## Ta2O5 in No. 65, +1.5% uniaxial deformation along [010]
PBEsol results
hole mass (harmonic mean over directions): 2.216 m_e
energy relative to the unstrained cell: 2.449 meV/atom
uniaxial stress, positive in tension: 3.932 GPa

## MgZn2O3 in R3, at 10 GPa
revTPSS results
hole mass (harmonic mean over directions): 0.718 m_e

## ordered CsPbCl1.5I0.5Br in No. 25, +2% (001) biaxial strain
PBEsol results
hole mass (harmonic mean over directions): 0.191 m_e
energy relative to the unstrained cell: 4.347 meV/atom
mean in-plane stress, positive in tension: 0.858 GPa

## SrZrO3 in Pm-3m, on the lattice of SrTiO3
PBEsol results
remark: doubtful
hole mass (harmonic mean over directions): 0.558 m_e